Calculated properties

Task: estimate the r²SCAN+rVV10 result for VTeSe4 (C2/m, No. 12).
Answer: states at the Fermi level 0.18 per eV per atom

Q: What does r2SCAN give for PuNi3-type GdCo3?
A: The states at the Fermi level is 0.78 per eV per atom.